Calculated properties

PbCdPF (P4/nmm), neutral vacancy on the lead sublattice, 32-atom cell, from the pure elements
functional: r2SCAN+rVV10
ΔE_f: 1.99 eV